r²SCAN + SOC predicts that holes in mixed-valence perovskite CsAuBr3 (remark: The undoped crystal's own electrons and holes change the coefficient by 10 μV/K or more up to 10¹⁹ per cm³ at 600 K and up to 10¹⁹ at 900 K, and the second set's often at heavier doping and lower temperature too. Those values hang on the gap, and on giving electrons and holes the same relaxation time. r2SCAN usually makes a gap too narrow. HSE06 gives these bands a gap of 0.72 eV) has a thermoelectric power at 600 K and a carrier density of 1e+18 cm⁻³ of 126 uV/K, a thermoelectric power at 600 K and a carrier density of 1e+19 cm⁻³ of 334 uV/K, a thermoelectric power at 600 K and a carrier density of 1e+20 cm⁻³ of 177 uV/K and a thermoelectric power at 600 K and a carrier density of 1e+21 cm⁻³ of 53 uV/K. DFT (r2SCAN) predicts that barium disulfate [P-1] has a highest polar LO phonon frequency of 1348 1/cm. DFT (r2SCAN) predicts that CrH2 [I4/mmm] has a vibrational free energy F_vib at T = 50 K of 141 meV per atom, a vibrational free energy F_vib at T = 100 K of 140 meV per atom, a vibrational free energy F_vib at T = 200 K of 135 meV per atom, a vibrational free energy F_vib at T = 298 K of 126 meV per atom, a vibrational free energy F_vib at T = 600 K of 77 meV per atom and a vibrational free energy F_vib at T = 1000 K of -31 meV per atom. DFT (r2SCAN) gives CuBO2 [I-42d] a mean atomic volume of 8.0 Å3/atom. DFT (r2SCAN) predicts that CsAsOF4 [P21/c] has an average phonon frequency of the Cs atoms of 60 1/cm, an average phonon frequency of the As atoms of 335 1/cm, an average phonon frequency of the O atoms of 529 1/cm and an average phonon frequency of the F atoms of 330 1/cm. r²SCAN+U predicts that gadolinium orthoferrite (GdFeO3) (at 300 K) has a lattice thermal conductivity (kL) of 5.7 W/mK, a κL (isotopically pure) of 5.8 W/mK, a κph with boundary scattering for 100 nm grains of 3.7 W/mK, a thermal diffusivity α (lattice only) of 2.0 mm²/s, a CV per unit volume of 2.89 MJ/(m³ K) and a heat-capacity-weighted mean anharmonic linewidth relative to frequency (%) of 2.4. DFT (r2SCAN) gives MgV4S8 [F-43m] (at 300 K) a lattice thermal conductivity (kL) of 9.7 W/mK, a κL (isotopically pure) of 9.7 W/mK, a κph with boundary scattering for 100 nm grains of 4.7 W/mK, a thermal diffusivity α (lattice only) of 4.9 mm²/s, a CV per unit volume of 1.96 MJ/(m³ K) and a heat-capacity-weighted mean anharmonic linewidth relative to frequency (%) of 0.96. HSE06 + SOC gives electrons in Tl2ZrS3 [P21/m] a thermoelectric power at 600 K and a carrier density of 1e+18 cm⁻³ of -641 uV/K, a thermoelectric power at 600 K and a carrier density of 1e+19 cm⁻³ of -444 uV/K, a thermoelectric power at 600 K and a carrier density of 1e+20 cm⁻³ of -257 uV/K and a thermoelectric power at 600 K and a carrier density of 1e+21 cm⁻³ of -102 uV/K. DFT (r2SCAN) gives LiGaSiO4 [Pna21] a highest polar LO phonon frequency of 1062 1/cm. r²SCAN+U gives Co2TeO3 [C2/c] (at 300 K) a κ-weighted median phonon group velocity for transport along the most conductive direction of 2.5 km/s and a median lifetime of heat-carrying phonons along the direction of highest thermal conductivity of 15 ps. r²SCAN+rVV10 gives SrCaZnSbP [Cmc21] a mean onsite force constant of the strontium atoms of 74 N/m, a mean onsite force constant of the calcium atoms of 59 N/m, a mean onsite force constant of the zinc atoms of 100 N/m, a mean onsite force constant of the antimony atoms of 100 N/m and a mean onsite force constant of the phosphorus atoms of 106 N/m. DFT (r2SCAN) predicts that Mg5PdAg4 [P4/mmm] has a TCR at 300 K of 0.35 % per K, a 77 K resistivity of 0.87 μΩ-cm, a 300 K resistivity of a 8 nm line along the most conductive of the three axes of 12 μΩ-cm, a current-weighted carrier mean free path ℓ (300 K) of 22 nm, a τ_Drude (300 K) of 17 fs and an electronic thermal conductivity from the Wiedemann–Franz law at 300 K of 160 W/mK.